amorphous InGaZnO4 with a low mass density of 5.53 g cm⁻³, O atom (bonded to 1 Ga and 2 Zn; 3.45 Å from the defect) at an O vacancy holding one H (charge +1; as H on metal; the missing O was bonded to 1 Ga and 2 Zn; nearest metals Ga at 1.7 Å, Zn at 2.0 Å, Ga at 3.0 Å, Zn at 3.1 Å and Ga at 3.7 Å) by HSE06 on r2SCAN geometries (remark: such values missed their lab check; a learned potential made the glass) -> NQCC C_Q for ¹⁷O -5.74 MHz
amorphous phase of In-Ga-Zn-O with 3:1:1 cation stoichiometry, O atom (bonded to 2 In and 1 Zn; 2.55 Å from the defect) at interstitial H (charge -1; as H on metal; nearest metals Zn at 1.7 Å, In at 1.9 Å, Zn at 2.3 Å, In at 2.7 Å and In at 3.3 Å) by HSE06 on r2SCAN geometries (remark: such values missed their lab check; a learned potential made the glass; usually not the lowest form at this charge; includes a lasting rearrangement of the glass) -> NQCC C_Q for ¹⁷O -3.17 MHz
amorphous Ga-Zn oxide (Ga:Zn = 1:5), O atom (bonded to 4 Zn; 2.88 Å from the defect) at an O vacancy holding one H (charge +1; as H on metal; the missing O was bonded to 2 Ga and 1 Zn; nearest metals Ga at 1.7 Å, Zn at 1.8 Å, Ga at 3.0 Å, Zn at 3.5 Å and Zn at 3.5 Å) by r2SCAN meta-GGA (remark: such values missed their lab check; a learned potential made the glass; includes a lasting rearrangement of the glass) -> NQCC C_Q for ¹⁷O 1.34 MHz, asymmetry ηQ of the quadrupole coupling tensor 0.45
amorphous phase of In-Ga-Zn-O with 10:1:1 cation stoichiometry, O atom (bonded to 3 In and 1 Zn; 2.51 Å from the defect) at an O vacancy (charge +2; the missing O was bonded to 3 In and 1 Zn; nearest metals Zn at 2.3 Å, In at 2.3 Å, In at 2.4 Å, In at 2.7 Å and Zn at 3.1 Å) by LAK on r2SCAN geometries (remark: such values missed their lab check; a learned potential made the glass; the sign means little, as η is near 1) -> NQCC C_Q for ¹⁷O -1.60 MHz
amorphous phase of In-Ga-Zn-O with 4:1:1 cation stoichiometry, O atom (bonded to 3 In at 2.03 to 2.20 Å), defect-free, quenched sample 3 by LAK on r2SCAN geometries (remark: such values missed their lab check; a learned potential made the glass) -> NQCC C_Q for ¹⁷O 4.42 MHz
amorphous phase of In-Ga-Zn-O with 5:1:3 cation stoichiometry, O atom (bonded to 4 In at 2.15 to 2.22 Å) (the 3rd highest in coupling of 3 such), defect-free, quenched sample 1 by HSE06 on r2SCAN geometries (remark: such values missed their lab check; a learned potential made the glass) -> NQCC C_Q for ¹⁷O -2.54 MHz
amorphous phase of In-Ga-Zn-O with 5:1:6 cation stoichiometry, O atom (bonded to 2 In and 2 Zn; 3.42 Å from the defect) at an O vacancy holding one H (charge -1; as H on metal; the missing O was bonded to 1 In, 1 Ga and 2 Zn; nearest metals Zn at 1.9 Å, Ga at 1.9 Å, In at 2.2 Å, Zn at 2.3 Å and Zn at 3.4 Å) by HSE06 on r2SCAN geometries (remark: such values missed their lab check; a learned potential made the glass; it may ionize in a larger cell; metals trap two of the electrons, and in HSE06 such forms are almost never as stable as charge +1) -> NQCC C_Q for ¹⁷O -2.75 MHz
amorphous phase of In-Ga-Zn-O with 1:3:6 cation stoichiometry, O atom (bonded to 2 Ga and 1 Zn; 3.50 Å from the defect) at interstitial H (charge +1; as a hydroxyl; nearest metals Zn at 2.5 Å, Zn at 2.5 Å, In at 2.7 Å, Ga at 2.9 Å and Zn at 3.0 Å) by r2SCAN meta-GGA (remark: such values missed their lab check; a learned potential made the glass; the structure isn't a minimum in HSE06) -> NQCC C_Q for ¹⁷O 5.54 MHz, asymmetry ηQ of the quadrupole coupling tensor 0.78
amorphous phase of In-Ga-Zn-O with 4:2:3 cation stoichiometry, O atom (bonded to 1 In, 1 Ga and 1 Zn; 1.96 Å from the defect) at interstitial H (charge +1; as a hydroxyl; nearest metals Zn at 2.5 Å, In at 2.6 Å, In at 2.9 Å, In at 3.1 Å and Ga at 3.2 Å) by HSE06 on r2SCAN geometries (remark: such values missed their lab check; a learned potential made the glass) -> NQCC C_Q for ¹⁷O 4.15 MHz
amorphous phase of In-Ga-Zn-O with 2:1:2 cation stoichiometry, O atom (bonded to 4 In at 2.12 to 2.17 Å), defect-free, quenched sample 3 by r2SCAN meta-GGA (remark: such values missed their lab check; a learned potential made the glass) -> NQCC C_Q for ¹⁷O 1.10 MHz, asymmetry ηQ of the quadrupole coupling tensor 0.03
amorphous phase of In-Ga-Zn-O with 1:3:2 cation stoichiometry, O atom (bonded to 1 In and 2 Ga; to 1 In, 2 Ga and 1 Zn without the defect; 3.78 Å from the defect) at an O vacancy holding one H (charge -1; as H on metal; the missing O was bonded to 2 Ga and 1 Zn; nearest metals Zn at 1.2 Å, Ga at 1.8 Å, Ga at 2.2 Å, Zn at 3.1 Å and Zn at 3.6 Å) by HSE06 on r2SCAN geometries (remark: such values missed their lab check; a learned potential made the glass; metals trap two of the electrons, and in HSE06 such forms are almost never as stable as charge +1; includes a lasting rearrangement of the glass) -> NQCC C_Q for ¹⁷O 4.11 MHz
amorphous ternary oxide containing indium and zinc in a mole ratio of 1 to 5, O atom (bonded to 2 In and 2 Zn; 3.28 Å from the defect) at interstitial H (charge -1; as H on metal; nearest metals Zn at 1.6 Å, Zn at 1.7 Å, Zn at 2.7 Å, Zn at 2.8 Å and In at 2.8 Å) by HSE06 on r2SCAN geometries (remark: such values missed their lab check; a learned potential made the glass; usually not the lowest form at this charge) -> NQCC C_Q for ¹⁷O 1.89 MHz
amorphous In2O3, O atom (bonded to 4 In; 3.98 Å from the defect) (the lower in coupling of 2 such) at an O vacancy holding one H (charge +1; as H on metal; the missing O was bonded to 3 In; nearest metals In at 2.3 Å, In at 2.7 Å, In at 2.8 Å, In at 2.8 Å and In at 3.6 Å) by HSE06 on r2SCAN geometries (remark: such values missed their lab check; a learned potential made the glass) -> NQCC C_Q for ¹⁷O -2.19 MHz
amorphous ternary oxide containing indium and zinc in a mole ratio of 1 to 3, O atom (bonded to 3 In and 1 Zn; 2.76 Å from the defect) at an O vacancy (charge 0; the missing O was bonded to 2 In and 2 Zn; nearest metals In at 1.7 Å, Zn at 2.3 Å, In at 2.5 Å, Zn at 2.6 Å and Zn at 3.1 Å) by LAK on r2SCAN geometries (remark: such values missed their lab check; a learned potential made the glass; it may ionize in a larger cell; includes a lasting rearrangement of the glass) -> NQCC C_Q for ¹⁷O 2.07 MHz
amorphous In-Zn oxide (In:Zn = 1:1), O atom (bonded to 3 In and 1 Zn at 2.04 to 2.34 Å), defect-free, quenched sample 1 by r2SCAN with semicore states (remark: such values missed their lab check; a learned potential made the glass) -> NQCC C_Q for ¹⁷O 3.94 MHz
amorphous phase of In-Ga-Zn-O with 1:1:2 cation stoichiometry, O atom (bonded to 2 In and 2 Zn at 1.88 to 2.17 Å), defect-free, quenched sample 3 by r2SCAN meta-GGA (remark: such values missed their lab check; a learned potential made the glass) -> NQCC C_Q for ¹⁷O -2.19 MHz, asymmetry ηQ of the quadrupole coupling tensor 0.64
amorphous In-Ga oxide (In:Ga = 3:1), O atom (bonded to 3 In; 2.54 Å from the defect) at interstitial H (charge +1; as a hydroxyl; nearest metals In at 2.6 Å, In at 2.7 Å, In at 2.8 Å, Ga at 2.9 Å and In at 3.5 Å) by r2SCAN meta-GGA (remark: such values missed their lab check; a learned potential made the glass) -> NQCC C_Q for ¹⁷O 5.55 MHz, asymmetry ηQ of the quadrupole coupling tensor 0.16